r²SCAN+SOC predicts that the neutral V_Se defect (site 1 of 4) in HgCd5Se4Te2 [Cm] (36-atom host supercell, chemical potentials taken from the elemental phases) (remark: doubtful: it includes the strain energy of another functional's geometry) has a formation energy of 2.93 eV.

DFT-PBEsol predicts that the Al_Cd defect in ZnCdMg2Se4 [P3m1] (on 1 of 4 sublattice sites) has a calculated widest gap near the Fermi level of 1.407 eV and a calculated gap between filled and empty levels of 0.000 eV.

SevenNet-l3i5 (machine-learned potential) predicts that a (010)-oriented CuYSrS3 surface [P2_1/m] (film thickness 7.7 Å) has a surface energy of 0.73 J/m².

r²SCAN+SOC predicts that Hg2NbF6 [P-31m] has a density of states within about 0.4 eV of the Fermi level of 0.089 states/eV per atom.

DFT-r2SCAN gives the neutral v_V defect in a sheet of CdVI4 (36-atom supercell) a height between the outermost atoms of 3.516 Å, a mean outward shift of the defect site's first shell of neighbours of 0.219 Å and a largest shift of a host atom of 0.309 Å.

MS0 predicts that the Au_Sn defect in SnAg2SiTe4 [Fmm2] (on 1 of 4 sublattice sites) (remark: doubtful: it includes the strain energy of another functional's geometry) has a substitution energy of 0.07 eV.

HSE03 predicts that a (100)-oriented Al2InAs2Sb surface [I-4m2] (film thickness 6.3 Å) has an electron affinity of 4.72 eV.

HSE12s predicts that the (100) surface of IrGeSe [P21] (11.2 Å film) has an electron affinity of 4.95 eV.